Calculations on the reaction O-SiH2I* + N2O → O-SiHI(OH)* + N2 (oxidant's insertion; following O-H* + SiH2I2 → O-SiH2I* + HI; the grafted Si is bonded to one O of the surface) on α-cristobalite SiO2(101) surface with 4.9 single silanol groups/nm² (A_cell = 1.63 nm²) with RPBE//r2SCAN+rVV10 (remark: not checked against measurements) yield an activation barrier (from the adsorbed state) of 1.82 eV, a transition-state energy (relative to the separated reactants) of 1.93 eV, a reverse barrier (from the adsorbed products) of 5.42 eV and an overall barrier (largest rise from any state to a later one, desorption included) of 1.93 eV.